ordered Ta0.5Nb0.5P(1 0 0) slab (Imm2, orthorhombic), t_film = 6.7 Å | DFT (r2SCAN) | work function 4.76 eV
AlRu3(0 1 0) slab (Immm, orthorhombic), t_film = 4.3 Å | DFT-PBEsol | work function 4.80 eV
hexagonal close-packed Lu(0001) slab, t_film = 21.9 Å | DFT (r2SCAN) | work function 3.47 eV; vs experiment: Lu (hcp, P63/mmc): work function = 3.3 eV
beta-ZrSi (Cmcm), (001) surface, 13.1 Å film | DFT-PBE | work function 3.54 eV
TiAl (P-6m2), (11-20) surface, 7.2 Å film | DFT-PBE | work function 3.38 eV
GeN4SiSn, (100) thin film, slab thickness of about 14 Å, indexed in the ordered cell, Sn atoms nearest the surface replaced with Zr | DFT-PBE | work function 3.91 eV
B2 AlRu(1 1 0) slab (Pm-3m, cubic), t_film = 6.3 Å | DFT-PBE | work function 4.70 eV
MoTi(0 1 0) slab (Cmmm, orthorhombic), t_film = 9.2 Å | DFT (r2SCAN) | work function 4.78 eV
ordered Si1.5Ge0.5C(1 0 0) slab (I-4m2, tetragonal), t_film = 9.7 Å | DFT-PBEsol | work function 4.50 eV
WMo, (100) film, about 8 Å thick | DFT-PBE | work function 4.04 eV
N2NbTi(0 0 1) slab (I41/amd, tetragonal), t_film = 4.3 Å | DFT (LDA) | work function 3.29 eV
B2 YRh (Pm-3m), (110) surface, 4.8 Å film | DFT-PBE | work function 3.37 eV